DFT results

Crystal; System; Method; Remark; +4/+3 trap level above the valence band edge of amorphous In2O3 [eV]
an O vacancy with 2 N in place of 2 O beside it near the interface of amorphous HfO2 on amorphous In2O3; 5.4 Å into the amorphous HfO2 from interface 1; HISS; "one site in one model; one charge is only metastable; a nearby site is lower; a lower state of another sort isn't counted; the defect moves or rebonds away from this site; includes a wider rearrangement of the stack; an unsure charge correction; the same calculation in HSE06 missed its lab check"; 3.17